Calculated properties

DFT (r2SCAN) run on C1 Cd1 Hf2 [R-3m] finished: formation energy = -0.68 eV/atom
rVV10 run on Sb1 Se2 [C2/m] finished: formation energy = -0.18 eV/atom
r²SCAN+SOC run on Al1 In3 P2 Sb2 [P3m1] finished: formation energy = -0.27 eV/atom
DFT (r2SCAN) run on Ag1 Co1 Ni2 [R-3m] finished: formation energy = 0.22 eV/atom